Simulation summary

Within DFT-r2SCAN, an O atom (bonded to 3 In and 1 Zn; 3.05 Å from the defect) at interstitial H (charge +1; as a hydroxyl; nearest metals In at 2.6 Å, In at 2.7 Å, Zn at 2.8 Å, Zn at 3.0 Å and In at 3.1 Å) in InGaZnO4 (amorphous, low density, 5.53 g/cm³) (remark: not checked against measurements; a learned potential made the glass; without the cell's charged background, about 0.2 eV higher per unit of positive charge; with the core hole its sign may differ) is found to have an initial-state chemical shift of the O 1s binding energy from its mean in the defect-free film of -0.06 eV and an O 1s binding energy shift in the initial-state approximation, relative to the same atom without the defect of -0.15 eV.